Calculations on monoclinic Mg4Zn3CdTe8 (C2) with HSE06 yield a formation enthalpy of -0.81 eV atom⁻¹. With SevenNet-0 (machine-learned potential), we obtain for Mn substituting for Cu (next to 10 Cu and 2 In) in Cu7In (Fm-3m) (1 in 28) a ΔE_sub of 0.42 eV. With MACE-MPA-0 (machine-learned potential), we obtain for ScPtNiGa (P63mc) a bulk modulus B0 of 126 GPa. With r2SCAN+D3(BJ), we obtain for a tetragonal Sr4Ag(001) slab (I4/m) (8.1 Å film) (remark: doubtful) an electronic DOS in a window of about ±0.2 eV centered on the Fermi energy of 1.003 states/eV per atom. Calculations on the neutral point defect V_Se (next to 2 Cu) in a sheet of Cu2Sb2Se5 (36-atom cell, from the pure elements) with vdW-DF (remark: doubtful: it includes the strain energy of another functional's geometry) yield a ΔEf of 0.43 eV. With PBEsol, we obtain for a neutral W vacancy in Co2WSi3 (P-4m2) (24-atom cell, from the pure elements) a ΔEf of 2.26 eV. With r²SCAN, we obtain for the neutral point defect V_Al (next to 8 Ag and 4 Al) in tetragonal Ag2Al5 (I4/mmm) (35-atom cell) a mean radial shift ⟨Δr⟩ of the defect's first neighbours (negative if inward) of -0.023 Å and a max. displacement of host atoms of 0.066 Å. Calculations on TiCu3Al2 (P63/mmc) with PBEsol yield an electronic DOS in a window of about ±0.4 eV centered on the Fermi energy of 0.467 states/eV per atom. Calculations on the point defect Ti_Ge in rhombohedral GeSb2Te4 (GST-124) (R3m) (1 in 7) with PBEsol (remark: doubtful: the run may have ended in a false, metastable or unconverged electronic or spin state) yield a total spin magnetic moment of the cell of 0.000 μB and a maximum spin magnetic moment on a single atom of 0.000 μB. Calculations on Ti5NbNi6Ag3 (Cm) (close pair) with r²SCAN yield an electronic DOS in a window of about ±0.4 eV centered on the Fermi energy of 0.782 states/eV per atom. With PBEsol, we obtain for monoclinic BaAuSbSe3 (P21/m) a calculated bandgap energy of 0.00 eV. Calculations on the neutral point defect Ga_Sc (14-fold site) in rhombohedral Sc4CoZnGa2 (R-3m) (32-atom cell, from the pure elements) with HSE06 (remark: doubtful: it includes the strain energy of another functional's geometry) yield a ΔEf of 1.26 eV. With rVV10, we obtain for a sheet of trigonal Sc4C2F3 (P-3m1) (1 layer) an electronic DOS in a window of about ±0.2 eV centered on the Fermi energy of 0.361 states/eV per atom. With HSE06, we obtain for an orthorhombic IrRh(100) slab (Pmmn) (12.1 Å film) a calculated bandgap energy of 0.00 eV. With PET-OMat-S (machine-learned potential), we obtain for the point defect Se_Bi in hexagonal K4Na2AsBi (P-6m2) (1 in 4) a ΔE_sub of -1.49 eV. With r²SCAN, we obtain for the point defect Bi_Sn in trigonal Pb2SnSSe2 (P-3m1) (1 in 4) an a-axis lattice constant of 4.314 Å, a unit cell dimension c of 10.40 Å, an average distance from the impurity site to the 6 nearest atoms of 2.993 Å and a lattice volume change on a per-atom basis of 0.384 %.